Simulation summary

DFT-r2SCAN run on SiC in No. 186, 4H structure, (0001) plane under equal biaxial tensile strain, unconstrained out of plane finished: length of the most stretched Si–C bond at 0% biaxial strain = 1.885 Å, length of the most stretched Si–C bond at 0.8% biaxial strain = 1.897 Å, length of the most stretched Si–C bond at 2% biaxial strain = 1.915 Å, length of the most stretched Si–C bond at 4% biaxial strain = 1.946 Å, length of the most stretched Si–C bond at 6% biaxial strain = 1.978 Å, length of the most stretched Si–C bond at 8% biaxial strain = 2.010 Å